DFT results

Task: estimate the r²SCAN result for Si substituting for Ge (site 3 of 3) in ZrCo6Ge6 (P-31m) (1 in 18).
Answer: electronic DOS in a window of about ±0.4 eV centered on the Fermi energy 0.575 states/eV per atom

Q: What does WC give for Ba2CaPbO (P4/mmm)?
A: The electronic DOS in a window of about ±0.4 eV centered on the Fermi energy is 0.263 states/eV per atom.

Q: What does r²SCAN give for ordered W0.5Mo0.5C (#25)?
A: The electronic DOS in a window of about ±0.4 eV centered on the Fermi energy is 0.174 states/eV per atom.

Task: estimate the GGA-PBE result for Y_La in LaIn3 intermetallic (#221) (1-in-8 replacement).
Answer: electronic DOS in a window of about ±0.4 eV centered on the Fermi energy 0.453 states/eV per atom